r2SCAN meta-GGA run on amorphous-phase InGaZnO4, O atom (bonded to 1 In, 1 Ga and 2 Zn; 3.82 Å from the defect) at interstitial H (charge -1; as a hydroxyl; nearest metals In at 2.4 Å, Zn at 2.5 Å, Ga at 2.6 Å, Zn at 2.9 Å and In at 3.0 Å) (remark: not checked against measurements; a learned potential made the glass; the structure isn't a minimum in HSE06; it may ionize in a larger cell; metals trap two of the electrons, and in HSE06 such forms are almost never as stable as charge +1; without the cell's charged background, about 0.2 eV higher per unit of positive charge; with the core hole its sign may differ) finished: O 1s XPS binding energy shift (initial-state approximation) referenced to the mean of all O sites in the defect-free film = 0.87 eV, change in the atom's initial-state O 1s binding energy on introducing the defect = 0.51 eV